- cyclo[CH2CH2CH2CH2CH]* -> cyclo[CH2CH2CH2CHCH]* + H* on Si-terminated NbSi2(10-12): rev-vdW-DF2 C-H distance in the transition state (breaking bond) 1.73 Å, magnitude of the transition state's imaginary frequency (rigid slab) 812 cm-1, net Bader charge on the adsorbate in the transition state -1.08 e, zero-point correction to the forward barrier -0.17 eV
- reaction Mo(PhEt)2* → Mo(cyclo[C(CHCH3)CHCHCHCHCH])(PhEt)* + H* on Mo(110) precovered with 4.6 CN per nm², 1.75 nm² cell, PhEt: ethylbenzene: rev-vdW-DF2 C-H distance in the transition state (breaking bond) 1.56 Å, magnitude of the transition state's imaginary frequency (rigid slab) 835 cm-1, net Bader charge on the adsorbate in the transition state -0.55 e, zero-point correction to the forward barrier -0.16 eV
- dissociation of adsorbed CHOH into adsorbed COH and H on the Co/Si-terminated CoSi(100) surface: rev-vdW-DF2 C-H distance in the transition state (breaking bond) 1.53 Å, magnitude of the transition state's imaginary frequency (rigid slab) 603 cm-1, net Bader charge on the adsorbate in the transition state -0.78 e, zero-point correction to the forward barrier -0.12 eV
- CH3C(CH)CH_ads → CH3C(C)CH_ads + H_ads on silicon-terminated Mo3Si(110): rev-vdW-DF2 C-H distance in the transition state (breaking bond) 1.75 Å, magnitude of the transition state's imaginary frequency (rigid slab) 575 cm-1, net Bader charge on the adsorbate in the transition state -2.06 e, zero-point correction to the forward barrier -0.14 eV